DFT results

Q: What does PBEsol+SOC give for Sn substituting for Sb in Ca3SbBr3 (Pm-3m) (1 in 4) (remark: doubtful: the moment doesn't fit the electron count, so bands are partly filled on this k-mesh)?
A: The M_tot per cell is 0.754 Bohr magnetons, the largest local magnetic moment (spin contribution) is 0.180 Bohr magnetons and the maximum on-site orbital magnetic moment (absolute value) is 0.095 Bohr magnetons.

Q: What does r2SCAN+rVV10 give for a Fe atom occupying a Ni lattice site in NiAgCu₂Al₆ (P3m1) (substitution level 1/4) (remark: doubtful: it includes the strain energy of another functional's geometry)?
A: The substitutional energy is 0.6 eV.

Task: estimate the LDA result for a Ti atom occupying a Hf lattice site in HfNbWC₃ (P3m1) (substitution level 1/4) (remark: doubtful: the cells may differ in a second way, such as a distortion that only some of them made, so their differences needn't come from the stated change).
Answer: substitutional energy -0.1 eV

Q: What does TM give for the (10-11) surface of KCaBr3 (R-3) (12.5 Å film)?
A: The ionization potential is 6.2 eV.

Task: estimate the mBJ result for LaInZnTe₃ (P2₁/m).
Answer: CBM effective mass 0.32 m0

Q: What does r2SCAN give for the (010) face of InAl₂P₂Sb (Imm2) (12.4 Å thick)?
A: The ionization potential is 4.6 eV.

Task: estimate the HSE06 result for Ir substituting for Be in zinc-blende BeS (F-43m) (1 in 27).
Answer: lattice parameter a 4.878 Å, mean distance between the dopant and its 4 nearest neighbours 2.303 Å and volumetric strain based on volume per atom 1.594 %

Task: estimate the PBEsol+DMFT result for an O atom occupying a F lattice site (site 1 of 3) in NiBF₅ (C2/c) (substitution level 1/20) (remark: not the ground state).
Answer: maximum PM-phase persistent d-shell moment 1.931 Bohr magnetons and maximum instantaneous local moment of a d shell 1.948 Bohr magnetons

Task: estimate the PBEsol result for a (112̄0)-oriented film of Cs₄KH₅ (roughly 9 angstroms thick, using the ordered phase's crystallographic axes, outermost cesium atoms replaced by lithium).
Answer: E_vac − E_CBM 0.9 eV

Task: estimate the r2SCAN result for a Sb atom occupying a Si lattice site in Sc₃MnAl₃Si₂ (P31m) (substitution level 1/6) (remark: not the ground state; doubtful: the cells may differ in a second way, such as a distortion that only some of them made, so their differences needn't come from the stated change).
Answer: substitutional energy 0.5 eV

Task: estimate the r2SCAN+SOC result for the (100) face of PdAu₄In (C2/m) (4.3 Å thick).
Answer: WF 5.1 eV

Task: estimate the PBEsol result for the (001) face of Nb₂Co₇ (C2/m) (11.7 Å thick).
Answer: mean NN distance 2.379 Å, separation of the film's two opposite outermost atomic planes 9.874 Å and shortest interatomic contact 2.259 Å

Task: estimate the r2SCAN result for a neutral Au vacancy (site 2 of 3) in MnAu₃ (Fmmm) (simulation box of 32 atoms).
Answer: DOS within ~0.4 eV of EF 0.302 states/eV per atom, M_tot per cell 0.000 Bohr magnetons and largest local magnetic moment (spin contribution) 4.434 Bohr magnetons

Q: What does B3LYP give for Y₃LuS₄Te₂ (C2)?
A: The calculated energy band gap is 3.0 eV.

Task: estimate the r2SCAN result for the (101̄0) face of SrPd₂In (P6₃/mmc) (4.0 Å thick) (remark: doubtful).
Answer: DOS within ~0.2 eV of EF 0.524 states/eV per atom

Task: estimate the r2SCAN+SOC result for the (112̄0) face of CaZrP₂ (R3m) (7.6 Å thick).
Answer: E_vac − E_CBM 3.6 eV